ZrCp2Me2 adsorbed on hydroxylated α-Al2O3(0001), with 15.3 bridging OH per nm², molecular adsorption, coverage 0.73 nm⁻²; RPBE-D3//r2SCAN+rVV10 (remark: not checked against measurements); energy of adsorption, negative when adsorption is favorable -0.91 eV
N2O adsorbed on Si(111), with one CH3 on each top Si atom, coverage 0.87 per nm², intact; ωB97M-V//r2SCAN+rVV10 (remark: not checked against measurements; at best metastable, as a reacted form is lower in r2SCAN+rVV10); energy of adsorption, negative when adsorption is favorable -0.16 eV
HNMe2 adsorbed on amorphous SiO2 with 2.1 OSiMe3 and 2.1 OH per nm², molecular adsorption, coverage 0.69 nm⁻²; HSE06-D3//r2SCAN+rVV10 (remark: not checked against measurements; distant slab atoms move, so it may depend on the cell's size; one small patch, and a learned potential made the glass; the surface is metastable, as it has a lower form); energy of adsorption, negative when adsorption is favorable -0.86 eV
HI/Mo(111); RPBE//rev-vdW-DF2 (remark: the same calculation in rev-vdW-DF2 missed its lab check); Ead (negative = bound) -0.19 eV
2,2,6,6-tetramethyl-3,5-heptanedione (enol) adsorbed on hydroxylated monoclinic HfO2(-111), with 2.3 terminal OH and 2.3 bridging OH per nm², molecular adsorption, coverage 0.57 nm⁻²; RPBE-D3//r2SCAN+rVV10 (remark: not checked against measurements; at best metastable, as a reacted form is lower in r2SCAN+rVV10); energy of adsorption, negative when adsorption is favorable -1.30 eV
EtI adsorbed on Ru(0001), with a quarter layer of O in hcp hollows (2×2), molecular adsorption, coverage 0.99 nm⁻²; vdW-DF2 (remark: not checked against measurements); energy of adsorption, negative when adsorption is favorable -0.88 eV
HF adsorbed on Mo/Si-terminated tetragonal MoSi2(110); optB88-vdW//rev-vdW-DF2 (remark: the same calculation in rev-vdW-DF2 missed its lab check); Ead (negative = bound) -0.37 eV
SiH2(NHtBu)2 adsorbed on bare Ge(100), with buckled dimers (p(2×2)), molecular adsorption, coverage 0.39 nm⁻²; ωB97M-V//r2SCAN+rVV10 (remark: the same calculation in r2SCAN+rVV10 missed its lab check); energy of adsorption, negative when adsorption is favorable -1.60 eV
Cl2 adsorbed on β-Si3N4(0001) with 6.0 NH2 and 6.0 NH per nm², coverage 0.67 per nm², intact; ωB97M-V//r2SCAN+rVV10 (remark: not checked against measurements); energy of adsorption, negative when adsorption is favorable -0.28 eV
CHF3 on the TiN(111) surface with a full monolayer of O substituting for the next N layer, molecular adsorption, coverage 1.08 nm⁻²; rev-vdW-DF2 (remark: not checked against measurements; an idealized termination); energy of adsorption, negative when adsorption is favorable -0.17 eV